1. BiSbTe3 (P21/m): PBE+D3(BJ) density 7.258 g cm⁻³, avg. NN distance rNN 3.034 Å, a-axis length 7.501 Å, unit-cell edge length b 4.327 Å, lattice constant c 10.36 Å, ∠(a, c) of the conventional cell 103.9 deg
2. intermetallic MgNb3 (#223), -1% equibiaxial strain in (001): DFT-PBEsol density 7.073 g cm⁻³, avg. NN distance rNN 2.642 Å, shortest Nb–X distance (X in the first shell) 2.501 Å, longest center-to-vertex distance in the Nb coordination polyhedron 3.261 Å, out-of-plane strain ε⊥ for the (001) orientation 1.717 %
3. L12 AgPt3, under uniaxial strain of -1.5% in the [001] direction: DFT-r2SCAN density 18.40 g cm⁻³, avg. NN distance rNN 2.797 Å, shortest Ag–X distance (X in the first shell) 2.797 Å, longest center-to-vertex distance in the Ag coordination polyhedron 2.827 Å, ⟨ε⊥⟩ 0.645 %
4. sodium silver antimonide NaAg4Sb2 (#166): DFT-r2SCAN density 7.237 g cm⁻³, avg. NN distance rNN 2.886 Å, a-axis length 4.675 Å, lattice constant c 25.38 Å, average distance from the Ag site to the atoms in its nearest-neighbour shell 3.017 Å